Simulation summary

Crystal; Symmetry; Case; Functional; Result; measured
tetragonal ordered Zr₀.₂₅Ti₀.₇₅O₂; P4̄m2, tetragonal; -1.2% biaxial strain in the (110) plane; GW (G₀W₀@PBEsol); theoretical band gap Eg 3.65 eV; -
HfVS4; P-3m1; -1% biaxial strain in the (0001) plane; PBE+D3(BJ); volume 18.6 Å³/atom; -
wurtzite InP; -; -; RPBE+D3; bulk modulus K 60 GPa; InP (cubic, F-43m): bulk modulus 71 GPa
beta-Co; -; -; DFT-LDA; "transverse sound velocity vt of the polycrystalline aggregate 3.615 km/s; Debye temperature derived from elastic moduli 557.3 K"; "Debye temperature 410 K (cubic); Co (P63/mmc): transverse speed of sound 3000 m/s"